We ran PBEsol on Rb3ReO4 [Imm2] (remark: doubtful) and found that its harmonic mean of the directional hole effective masses is 3.231 m₀.

We ran r²SCAN+D3(BJ) on C6H2F4O2 [P2_1/c] (at 0.5 GPa) (remark: doubtful) and found that its harmonic mean of the directional hole effective masses is 7.528 m₀.

We ran PBEsol on K2InGaTe4 [C2] and found that its harmonic mean of the directional hole effective masses is 0.515 m₀.

When CdZn4S2Se3 [R3m] ((0001)-plane biaxial strain: +2.4%, cell clamped out of plane) is calculated with r2SCAN, the harmonic mean of the directional hole effective masses is 0.314 m₀, the E_strain is 11.44 meV per atom and the avg. in-plane stress (+ = tension) is 3.363 GPa.

When germanium diselenide (GeSe2) [I-42d] is calculated with r2SCAN, the harmonic mean of the directional hole effective masses is 0.504 m₀.

We ran rVV10 on C6H16O14 [P-1] (at 4 GPa) and found that its harmonic mean of the directional hole effective masses is 1.960 m₀.

When NaHgSe [C2/m] is calculated with TASK, the harmonic mean of the directional hole effective masses is 0.591 m₀.

We ran r²SCAN+D3(BJ) on C3H20N4O10 [Fmm2] (at 2 GPa) (remark: doubtful) and found that its harmonic mean of the directional hole effective masses is 5.378 m₀.

We ran PBEsol on silica (SiO2) [Ama2] (at 8 GPa) (remark: doubtful) and found that its harmonic mean of the directional hole effective masses is 4.064 m₀.

We ran LDA on SrLiSb [P6_3/mmc] and found that its harmonic mean of the directional hole effective masses is 0.176 m₀, its isotropic shear modulus μ (Hill approximation) is 31.82 GPa, its modulus of elasticity (Hill average) is 75.27 GPa, its c11 is 92.33 GPa and its c12 is 17.16 GPa.

When AlB3N4 [Cm] is calculated with rev-vdW-DF2, the harmonic mean of the directional hole effective masses is 1.557 m₀, the isotropic shear modulus μ (Hill approximation) is 82.48 GPa, the modulus of elasticity (Hill average) is 217.0 GPa, the Poisson's ratio (Voigt–Reuss–Hill average) is 0.316 and the longitudinal wave velocity of the polycrystalline aggregate is 10.45 km/s.

We ran HSE06 on GeSc2Te4 [I-4m2] (remark: doubtful) and found that its harmonic mean of the directional hole effective masses is 0.397 m₀.

When C6H8Te4 [P1] (at 4 GPa) is calculated with r²SCAN+D3(BJ), the harmonic mean of the directional hole effective masses is 0.897 m₀.

We ran r²SCAN+D3(BJ) on stibnite-type bismuth sulfide and found that its harmonic mean of the directional hole effective masses is 1.756 m₀.

We ran HSE06 on Ba2Sr4N3H3 [C2/m] (remark: doubtful) and found that its harmonic mean of the directional hole effective masses is 1.660 m₀.

We ran vdW-DF2 on C10H10I2CdN6O2 [P-1] and found that its harmonic mean of the directional hole effective masses is 0.871 m₀.